Computed values

formula; symmetry; theory; average volume per atom [Å³ per atom]
ScRh2Al; Fm-3m; r2SCAN; 14.8
AlGaRu; P4/nmm; r2SCAN; 13.8
AsCsO6W; Fddd; PBE0; 16.9
As2Te2W; P3m1; r2SCAN+rVV10; 25.9